- Hf(BH$_4$)$_4$ in the solid state, molecular solid, space group P-43m, 1 formula unit in the primitive cell, assumed isostructural with the zirconium analog: rev-vdW-DF2 (remark: the crystal has an imaginary mode) mean Hf-B bond length 2.285 Å, shortest intermolecular H-H contact 2.48 Å, shortest intermolecular B-H contact 3.28 Å, shortest intermolecular B-B contact 4.10 Å
- adsorbate-free W(100), one impact of a neutral 8 eV He atom, incident along the normal, on a line that passes 0.19 Å from W 1.5 Å below the top and 0.21 Å from W 4.7 Å below the top, slab at 0 K, at the moment of the greatest force on the projectile: RPBE on r2SCAN geometries (remark: not checked against measurements; one trajectory, not a mean) potential energy (relative to the slab at rest and the projectile far away) 7.71 eV
- amorphous Si3N4 with 4.3 NH2 and 4.3 NH per nm², reaction N-H* + TiI4 → N-TiI3* + HI, 1.16 nm² cell: r2SCAN+rVV10 (remark: its edge-sharing tetrahedra may be unusually reactive; one patch of a glass that a learned potential made; other bonds change too; the slab has a lower form) length of the new Ti-N bond in the product 1.88 Å
- clean molybdenum (110) versus OH-terminated amorphous SiO$_2$ (4.1 OH/nm²), initial uptake of bis(ethylbenzene)molybdenum after the inhibitor pyridine (100 Pa; a full layer wherever it stays), precursor pressure of 10 Pa: transition-state theory on r2SCAN+rVV10 (no better than guessing on published processes) (remark: this method missed its lab check on sticking probabilities; first steps on ideal surfaces, not a film's selectivity; one patch of a glass that a learned potential made; the limits are for a further step that takes 1 s or no time; the slab has a lower form; this approach missed its lab check on selectivity; uptake on Mo(110) may be too high; uptake on SiO2 is rough) lower limit of log10 of the uptake rate on Mo(110) over that on SiO2 (150 °C) -11.8, lower limit of log10 of the uptake rate on Mo(110) over that on SiO2 (250 °C) -9.6, lower limit of log10 of the uptake rate on Mo(110) over that on SiO2 (350 °C) -8.1, upper limit of log10 of the uptake rate on Mo(110) over that on SiO2 (150 °C) -10.3, upper limit of log10 of the uptake rate on Mo(110) over that on SiO2 (250 °C) -5.8, upper limit of log10 of the uptake rate on Mo(110) over that on SiO2 (350 °C) -2.7
- isolated neutral Kr–Cs diatomic system, lowest electronic state found, relative to the separated-atom limit: scalar-relativistic PBE0 (remark: not checked against measurements) interaction energy (0.3 Å apart) 11423.4 eV, interaction energy (0.35 Å apart) 7799.1 eV, interaction energy (0.4 Å apart) 5361.0 eV, interaction energy (0.45 Å apart) 3810.0 eV, interaction energy (0.5 Å apart) 2810.7 eV, interaction energy (0.6 Å apart) 1641.1 eV
- 3-atom tin nucleus on the graphene surface, no chemical reaction with the support: rev-vdW-DF2 (remark: the same calculation in r2SCAN+rVV10 missed its lab check; the heaped form may be barely stable, or a saddle) energy of the heaped or upright form less the flat-lying form 0.10 eV
- vacancy-compensated Gd-doped Pca2₁ HfO$_2$, Gd on 6.25% of cation sites and vacancies on 1.56% of O sites, (001) film, ε$_{xx}$ = ε$_{yy}$ = -2%, single SQS cell (Hf$_{30}$Gd$_2$O$_{63}$): r2SCAN+rVV10 effective coordination number of Gd 6.4, mean bond length of Gd 2.275 Å, effective coordination number of Hf 6.7, mean bond length of Hf 2.114 Å, effective coordination number of O 3.4, mean bond length of O 2.117 Å
- InGaZnO$_4$ (IGZO) (P2/m), interstitial O adjacent to interstitial O (O$_{i}$–O$_{i}$), cation-ordered phase, lowest-total-energy configuration at each defect charge: DFT (r2SCAN) (remark: the pair may not be bound; one charge would lose its carrier to a band; not checked against measurements) transition level above valence band (+2/0) -0.25 eV, pressure coefficient of the transition level's height above the valence band (+2/0) -22 meV/GPa, pressure coefficient of the transition level's depth below the conduction band (+2/0) 42 meV/GPa
- gas-phase dissociative ionization e⁻ + BH2(OiPr) → BH(OiPr) + H⁺ + 2 e⁻: PBE0-D3(BJ)//ωB97X-D3(BJ) (remark: not checked against measurements) thermochemical threshold energy at 0 K 17.88 eV
- SiH$_2$I$_2$ on Mo(110) bearing a (2×1) half layer of O at threefold sites, coverage 0.89 per nm², reacted: split into SiH2 (on O) and 2 × I (on Mo), 2 I-Si bonds opened: rev-vdW-DF2 (remark: not checked against measurements; other products may be lower) reactive adsorption energy from the gas (negative if exothermic) -2.79 eV
- reaction Ti(N(CH3)2)2Cl2* + H* → Ti(N(CH3)2)2Cl* + HCl* on Si-terminated C54-TiSi2(111): optB88-vdW//rev-vdW-DF2 (remark: this method puts whole depositions too far uphill) reaction energy (each species adsorbed separately) 1.60 eV
- ScSi (Cmcm), Sc vacancy: r2SCAN + dilute-defect thermodynamics with r2SCAN vibrations (remark: this method missed its lab check on diffusion in compounds) log10 of the equilibrium concentration per lattice site at 400 °C (stoichiometric crystal) -15.2, log10 of the equilibrium concentration per lattice site at 400 °C (0.2 at.% excess Sc) -28.0, log10 of the equilibrium concentration per lattice site at 400 °C (0.2 at.% excess Si) -6.4
- V_O–N complex near the a-Al$_2$O$_3$/bixbyite In$_2$O$_3$(001) interface, in the bixbyite In$_2$O$_3$ region, d = 2.4 Å from interface 1: DFT (r2SCAN) (remark: one site in one model; the same calculation in HSE06 missed its lab check) transition level above valence band of bixbyite In2O3 (+3/0) 0.73 eV, transition level above valence band of bixbyite In2O3 (0/-1) 1.16 eV
- an adatom of F on free-standing monolayer antimonene (buckled honeycomb): r2SCAN+rVV10 (remark: not checked against measurements) binding energy of the free neutral atom to the sheet (positive if bound) 3.12 eV
- non-crystalline HfO$_2$ with 6.7 surface OH groups per square nanometer, reaction O-H* + HfCl4 → O-HfCl3* + HCl at a full inhibitor layer of bis(dimethylamino)dimethylsilane (bound by SiMe2(NMe2)2 + H* → SiC4H12N* + C2H7N; 1.7 per nm²), 1.19 nm² supercell: rev-vdW-DF2//r2SCAN+rVV10 (remark: not checked against measurements; one patch of a glass that a learned potential made; other bonds change too) reaction energy (from the separated reactants to the adsorbed products) -1.92 eV, reaction energy (from the separated reactants to the separated products) -1.54 eV
- non-crystalline SiO$_2$ with 4.1 surface OH groups per square nanometer, reaction O-H* + Hf(MeCp)2Me2 → O-Hf(MeCp)2Me* + CH4 (Hf(MeCp)2Me2 = dimethylbis(methylcyclopentadienyl)hafnium) at a full inhibitor layer of (dimethylamino)trimethylsilane (bound by SiMe3(NMe2) + H* → SiC3H9* + C2H7N; 2.8 per nm²), 1.45 nm² supercell: rev-vdW-DF2//r2SCAN+rVV10 (remark: not checked against measurements; from a constrained structure, not a true saddle; one patch of a glass that a learned potential made; the slab has a lower form) transition-state energy (relative to the separated reactants) 1.89 eV, activation barrier (from the adsorbed state) 2.49 eV, shift of the transition-state energy by the inhibitor (inhibited less uninhibited surface, each at its best site) 2.35 eV
- TlCu$_2$S$_2$ (I4/mmm), DFT-r2SCAN optimised crystal structure: r2SCAN + Boltzmann transport with a constant mean free path (remark: not checked against measurements) transverse orbital magnetoresistance Δρ/ρ (averaged over three axes, with field times mean free path at 100 T nm) 0.88 %, transverse orbital magnetoresistance Δρ/ρ (averaged over three axes, with field times mean free path at 1000 T nm) 36 %, longitudinal orbital magnetoresistance Δρ/ρ (averaged over three axes, with field times mean free path at 100 T nm) 0.46 %, longitudinal orbital magnetoresistance Δρ/ρ (averaged over three axes, with field times mean free path at 1000 T nm) 17 %
- one selenium atom on free-standing single-layer hexagonal BN containing a single boron vacancy, at the TS for diffusion through the layer: r2SCAN+rVV10 net spin moment 1 μB
- Ca$_3$Ag$_2$Al$_7$ (R-3m): DFT (r2SCAN) lattice constant a (hexagonal axes) 5.609 Å, lattice constant c (hexagonal axes) 26.682 Å
- hydroxyl-covered wurtzite-type ZnO(0001) bearing 5.6 bridge-bonded OH groups per square nanometer, F atom (bonded to Zn of the surface; accepting 2 H bonds from O) of reacted HF (split into F (on Zn) and H (on O)), adsorbed at an areal density of 0.92/nm²: HSE06 ΔSCF on r2SCAN+rVV10 geometries (remark: not checked against measurements; the slab has an unscreened polarization field; other products may be lower) core-level F 1s binding-energy shift (relative to F bonded to H in gaseous HF) -7.58 eV
- CHC/Ir(211), surface cell area 1.09 nm²: rev-vdW-DF2 work function (8.2 per nm²) 3.76 eV, mean Bader charge per adsorbate (8.2 per nm²) -0.48 e, work function (9.1 per nm²) 3.76 eV, mean Bader charge per adsorbate (9.1 per nm²) -0.43 e
- GaHCl + H⁻ channel of DEA to gaseous GaH$_2$Cl: CCSD(T)//ωB97X-D3(BJ) (remark: not checked against measurements) thermochemical threshold energy at 0 K 2.63 eV
- zinc-blende GeSi, Rh incorporated on the Si sublattice (Rh$_{Si}$): hybrid DFT (HSE06) zero phonon line (electron capture at charge +1) 0.71 eV
- clean Cu$_2$O(111), surface Cu atom (bonded to O, and to Cl of the adsorbate; 0.7 Å below the adsorbate-free surface's top heavy atom; one of 3 alike) beside the adsorbed product of the step HfCl4 → HfCl3* + Cl*, adsorbed at an areal density of 0.81/nm²: r2SCAN on r2SCAN+rVV10 geometries (remark: another termination may be more stable; the surface is metastable, as it has a lower form; the product may have lower forms) Bader charge of Cu (ground state) 0.51 e, range of the initial-state Cu 2p3/2 shifts over the like atoms (highest less lowest) 0.43 eV